Calculated properties

AgAlO2 [Pna21], +4.5% uniaxial strain along [001] by SCAN0 → calculated direct band gap 3.508 eV
MgBePb2As4 [I-4] by rSCAN (remark: doubtful: the gap is so narrow that the bands may be crossed or inverted) → calculated direct band gap 0.018 eV
LiH3N3C3O3Cl [R3m] by AM05 → calculated direct band gap 4.854 eV
SiSe2 [P-3m1] by vdW-DF3-opt2 → calculated direct band gap 1.080 eV